Simulation summary

Zn8AuAg3Zr4 [Imm2, No. 44]
functional: HSE06
formation energy: -0.24 eV per atom

CaLaInGa [F-43m]
functional: rVV10
remark: doubtful: it includes the strain energy of another functional's geometry
formation energy: -0.49 eV per atom

Al3Cu7 [C2/m, No. 12]
functional: OFR2
remark: doubtful: it includes the strain energy of another functional's geometry
formation energy: -0.19 eV per atom

MoTe2, atomically thin sheet
functional: r2SCAN
formation energy: -0.28 eV per atom